First-principles data

| compound | space group | method | cell volume per atom [Å³ per atom] |
|---|---|---|---|
| hafnium tin oxide (HfSn2O6) | Pbcn | r2SCAN+rVV10 | 12 |